First-principles data

hexagonal boron nitride, carbon-for-boron substitution paired with a nitrogen vacancy defect, at the measured lattice, charge +1, spin 1/2, about C2v symmetry, nucleus: B with 2 N at 1.42 to 1.47 Å, 2.66 Å from the atom with the most spin, mean of 2 alike
functional: HSE06
boron-11 quadrupole coupling constant (QCC): 3.49 MHz
η_EFG: 0.53
spin-up minus spin-down electron count in the atom's Voronoi cell: 0.132 electrons
local s-channel spin population (PAW-sphere projection): 0.023 electrons
p-orbital spin population in the atom's PAW sphere: 0.058 electrons